When Ge9Si2C5 (Pm) (at 4 GPa) is calculated with PBEsol (remark: doubtful), the longest center-to-vertex distance in the Ge coordination polyhedron is 3.000 Å.

When TiVSiGe (Pm) (+0.8% biaxial strain in the (010) plane) is calculated with PBEsol, the longest center-to-vertex distance in the Ge coordination polyhedron is 2.994 Å and the lattice strain perpendicular to the (010) planes is -0.819 %.

We ran rev-vdW-DF2 on ordered Sn0.5Ge0.5S0.5Se0.5 (Pmc21) and found that its longest center-to-vertex distance in the Ge coordination polyhedron is 2.579 Å.

We ran PBE on ordered TiSi0.75Ge0.25 (P2/m) (-0.5% biaxial strain in the (001) plane) and found that its longest center-to-vertex distance in the Ge coordination polyhedron is 3.022 Å and its lattice strain perpendicular to the (001) planes is 0.463 %.

We ran PBEsol on GeSi2 (Cm) (+0.75% biaxial strain in the (001) plane) and found that its longest center-to-vertex distance in the Ge coordination polyhedron is 2.450 Å and its lattice strain perpendicular to the (001) planes is -0.541 %.

We ran PBEsol on ordered Hf0.5Ti0.5Ge0.5Si1.5 (C2) (+1% uniaxial strain along [100]) and found that its longest center-to-vertex distance in the Ge coordination polyhedron is 3.309 Å and its mean transverse strain ε_trans is -0.169 %.

When CoNi3Ge4 (Pm) (-1.2% biaxial strain in the (001) plane) is calculated with PBEsol, the longest center-to-vertex distance in the Ge coordination polyhedron is 2.804 Å and the lattice strain perpendicular to the (001) planes is 1.436 %.

When ordered WGe0.5Si1.5 (Cm) (-1.2% biaxial strain in the (001) plane) is calculated with PBE, the longest center-to-vertex distance in the Ge coordination polyhedron is 2.686 Å and the lattice strain perpendicular to the (001) planes is 0.604 %.